Task: estimate the RPBE//rev-vdW-DF2 result for O loss from adsorbed HCOOH to give CHOH* and O* on Rh(111) after preadsorption of 1.9 C5H5 per nm² (1.57 nm² cell) (remark: an adsorbed state may be short-lived).
Answer: forward barrier E_a,fwd, referenced to the adsorbed reactant 1.19 eV

Q: What does optB88-vdW//rev-vdW-DF2 give for the surface reaction H₂O₂(ads) → 2 OH(ads) on Ir(111) with 1.9 preadsorbed Cp ligands per nm² (1.61 nm² cell) (remark: the same calculation in rev-vdW-DF2 missed its lab check on clean surfaces' barriers; the layer has a lower arrangement that the search missed)?
A: The forward barrier E_a,fwd, referenced to the adsorbed reactant is 0.00 eV and the reverse E_a relative to isolated adsorbed products is 2.59 eV.